[GFN1-xTB (tight binding)] Co3 Ir1 Si4 (#146), biaxially strained by -1% in the (0001) plane: softest optical mode frequency at q = 0 (negative if unstable) = 124.6 cm^-1
[HSE06@PBE] ordered In₁.₅Al₀.₅O₃ (#146): theoretical bandgap = 3.53 eV